Task: estimate the DFT-r2SCAN result for hexagonal CaAg2Al3 (space group No. 191).
Answer: net magnetic moment μ 0.00 Bohr magnetons per atom

Task: estimate the DFT-HSE06 result for triclinic Tl2Te3O7 (space group No. 2).
Answer: net magnetic moment μ 0.00 Bohr magnetons per atom

Q: What does r2SCAN+rVV10 give for monoclinic Hg2ZnS3 (space group No. 9)?
A: The net magnetic moment μ is 0.00 Bohr magnetons per atom.

Q: What does DFT-r2SCAN give for orthorhombic BiZn2VO6 (space group No. 62)?
A: The net magnetic moment μ is 0.00 Bohr magnetons per atom.

Task: estimate the r2SCAN+rVV10 result for pyrite-type GeN2 (space group No. 205).
Answer: net magnetic moment μ 0.00 Bohr magnetons per atom

Q: What does DFT-r2SCAN give for tetragonal La3Al2 (space group No. 136) (remark: the magnetic order is undecided)?
A: The net magnetic moment μ is 0.00 Bohr magnetons per atom.

Q: What does r2SCAN+rVV10 give for orthorhombic CaY2S4 (space group No. 62)?
A: The net magnetic moment μ is 0.00 Bohr magnetons per atom.

Task: estimate the DFT-r2SCAN result for cubic CaRhP (space group No. 198).
Answer: net magnetic moment μ 0.00 Bohr magnetons per atom

Q: What does r2SCAN+rVV10 give for monoclinic SrBi2O4 (space group No. 12)?
A: The net magnetic moment μ is 0.00 Bohr magnetons per atom.

Task: estimate the DFT-r2SCAN result for TiPd5Si (space group P4/mmm) (remark: the magnetic order is undecided).
Answer: net magnetic moment μ 0.00 Bohr magnetons per atom

Q: What does DFT-HSE06 give for CuAu-type CuInS2?
A: The net magnetic moment μ is 0.00 Bohr magnetons per atom.

Q: What does optB86b-vdW give for beta-NbON?
A: The net magnetic moment μ is 0.00 Bohr magnetons per atom.

Q: What does r2SCAN+rVV10 give for PmHg2Te (space group Cmcm) (remark: 4f moments left out)?
A: The net magnetic moment μ is 0.00 Bohr magnetons per atom.

Task: estimate the r2SCAN+rVV10 result for monoclinic Ge2TeS2 (space group No. 9).
Answer: net magnetic moment μ 0.00 Bohr magnetons per atom

Q: What does DFT-r2SCAN give for tetragonal Ca2CdZnS4 (space group No. 121)?
A: The net magnetic moment μ is 0.00 Bohr magnetons per atom.

Q: What does DFT-r2SCAN give for trigonal YZr2N3 (space group No. 164)?
A: The net magnetic moment μ is 0.00 Bohr magnetons per atom.